First-principles data

Within HISS, an interface-adjacent O vacancy in the SiO2/4H-SiC(11-20) heterostructure (2-coordinated site (all Si) in amorphous SiO2, 4.9 Å away from interface 1) (remark: one site in one model; shallow levels aren't counted) is found to have a stable charge with the Fermi level at the VBM of 4H-SiC of 2 e and a stable charge with the Fermi level at the CBM of 4H-SiC of 0.00 e.